[transition-state theory on r2SCAN+rVV10 (no better than guessing on published processes)] bare Cu(111) versus amorphous SiO2 with 4.1 OH per nm², initial uptake of HfCl4 after the inhibitor 2,2,6,6-tetramethyl-3,5-heptanedione (enol) (100 Pa; a layer with a one-molecule gap in each cell wherever it stays), precursor at 10 Pa (remark: this method missed its lab check on sticking probabilities; first steps on ideal surfaces, not a film's selectivity; one patch of a glass that a learned potential made; the slab has a lower form; this approach missed its lab check on selectivity; uptake on Cu(111) is rough; uptake on SiO2 may be too low): orders of magnitude by which uptake on Cu(111) is faster than on SiO2 at 150 °C = 0.0